Task: estimate the PBEsol result for the (21-30) facet of hexagonal La3Mg3Ni2Ga [P-62m] (treated as non-magnetic).
Answer: E_surf 1.05 J/m2

Q: What does r2SCAN give for the (201) facet of orthorhombic BaYGe [Pnma]?
A: The E_surf is 0.61 J/m2.

Q: What does r2SCAN give for the (11-25) facet of hexagonal TiTa4N5 [P-62m]?
A: The E_surf is 2.93 J/m2.

Q: What does r2SCAN give for the (100) surface of Ba24RhSb5I30 [C2/m]?
A: The E_surf is 0.10 J/m2.

Task: estimate the r2SCAN result for the (001) facet of tetragonal TiW2Cd [P4/nmm].
Answer: E_surf 0.74 J/m2

Q: What does r2SCAN+rVV10 give for the (001) surface of TaNb3Pt4In3Ga [I222] (remark: may be polar)?
A: The E_surf is 2.35 J/m2.

Q: What does r2SCAN give for the (101) surface of Nb2B [I4/mcm]?
A: The E_surf is 2.82 J/m2.

Task: estimate the r2SCAN result for the (0001) surface of LiAsTeO6 [P-31c].
Answer: E_surf 0.26 J/m2

Task: estimate the r2SCAN result for the (11-1) facet of monoclinic Li3GdI6 [C2/m].
Answer: E_surf 0.11 J/m2

Task: estimate the r2SCAN result for the (100) facet of cubic Ca26GeS27 [Fm-3m] (a different cut).
Answer: E_surf 0.50 J/m2

Q: What does r2SCAN give for the (201) facet of orthorhombic TaMnAl [Cmcm]?
A: The E_surf is 2.42 J/m2.

Q: What does r2SCAN+rVV10 give for the (102) surface of HgZn6BeTe8 [P-42m]?
A: The E_surf is 0.43 J/m2.

Q: What does r2SCAN give for the (10-10) facet of trigonal Cu18In9Ga8IrO36 [P-3m1]?
A: The E_surf is 0.66 J/m2.

Q: What does r2SCAN give for the (001) facet of tetragonal Mg2Pt4As [P4/mmm] (a different cut)?
A: The E_surf is 0.95 J/m2.

Task: estimate the r2SCAN result for the (001) facet of orthorhombic TiNiCu2 [Pmmn] (treated as non-magnetic).
Answer: E_surf 2.02 J/m2

Task: estimate the r2SCAN+rVV10 result for the (001) facet of monoclinic Ba2AuI3 [P21/m].
Answer: E_surf 0.35 J/m2

Q: What does r2SCAN give for the (11-20) surface of KAuTe [P63/mmc]?
A: The E_surf is 0.27 J/m2.

Task: estimate the PBEsol result for the (11-20) facet of hexagonal Zr5CSb3 [P63/mcm].
Answer: E_surf 1.35 J/m2

Q: What does r2SCAN give for the (10-11) facet of rhombohedral Cu6Ge [R-3m]?
A: The E_surf is 1.47 J/m2.

Task: estimate the r2SCAN+rVV10 result for the (10-11) facet of rhombohedral KBa6CaBi3Te3 [R3].
Answer: E_surf 0.61 J/m2

Task: estimate the r2SCAN+U+rVV10 result for the (112) facet of tetragonal MnIn2I4 [I-42m].
Answer: E_surf 0.15 J/m2

Q: What does r2SCAN+rVV10 give for the (100) facet of tetragonal HfSe [I41md]?
A: The E_surf is 1.68 J/m2.

Task: estimate the r2SCAN+rVV10 result for the (010) facet of monoclinic Pb4La2SnTe9 [C2/m].
Answer: E_surf 0.26 J/m2

Task: estimate the r2SCAN+rVV10 result for the (111) facet of tetragonal TiNiAu [P4/nmm] (treated as non-magnetic).
Answer: E_surf 1.97 J/m2